When the complex formation step Cu(CH2N5)(H2O) + CH2N5⁻ ⇄ Cu(CH2N5)2⁻ + H2O in aqueous medium (ligand, in any protonation state: 5-aminotetrazolate) is calculated with r2SCAN-D4/SMD//B3LYP-D4 with no outer waters (remark: the same calculation in ωB97M-V/SMD missed its lab check; the method's mean absolute error on like measurements is 8.8 log units), the log₁₀ K_bind (25 °C) is 9.5.
We ran rev-vdW-DF2 on the CH3C(CH2)CH3 adsorbate on the N/Ti-terminated TiN(100) facet (remark: this method missed its lab check on binding energies) and found that its harmonic-oscillator adsorption free energy at 10 Pa, 200 °C is 0.57 eV, its harmonic-oscillator adsorption free energy at 10 Pa, 300 °C is 0.81 eV and its harmonic-oscillator adsorption free energy at 10 Pa, 400 °C is 1.05 eV.
We ran LAK on r2SCAN geometries on an O atom (bonded to 1 In and 2 Zn at 1.86 to 2.00 Å) in amorphous InGaZnO4 of low density (4.75 g/cm³) (defect-free, quenched sample 1) (remark: such values missed their lab check; a learned potential made the glass) and found that its ¹⁷O quadrupole coupling constant (C_Q) is 4.21 MHz.
We ran LDA on r2SCAN+rVV10 geometries on a free-standing (-201) film of 6 cation layers cut from β (C2/m) Ga2O3 (indexed on a 12.2 × 3.0 × 5.8 Å cell, 2×1 cell, with 1 H2O taken up on each face per 45 Å² cell) (remark: the same calculation in r2SCAN+rVV10 missed its lab check) and found that its surface energy σ (mean of both faces, relative to the crystal and free H2O at 0 K) is 0.5 J/m² and its adsorption energy per H2O relative to the bare film (negative if favorable) is -1.569 eV.
When Fe on B's site in zinc-blende BP (F-43m) is calculated with r2SCAN with HSE06 band edges (remark: unreliable, as a larger cell changes the relaxation energy greatly; this method missed its lab check on levels), the mean phonon energy ħω for electron capture at q = +1 is 50 meV.
When an osmium interstitial defect in c-elemental silicon (charge 0, spin 1, about Td symmetry, nucleus: Si with 4 Si at 2.36 Å, 6.08 Å from the atom with the most spin, mean of 24 alike) is calculated with DD-PBE0 on HSE06 geometries, the ∫(ρ↑ − ρ↓) dV over the atom's Voronoi cell is 0.005 electrons.
We ran CCSD(T)//ωB97X-D3(BJ) on the gas-phase reaction e + SiH2ClBr → SiH2Br + Cl⁺ + 2e (remark: not checked against measurements) and found that its 0 K thermochemical limit for the reaction is 17.55 eV.
When GaN (wurtzite), Er content 8.33% of cation sites (stress-free, one quasi-random Ga44Er4N48 cell) is calculated with r2SCAN+rVV10, the V/N_cation is 23.50 Å³, the axial ratio is 1.614 and the internal parameter u averaged over the cell is 0.3791.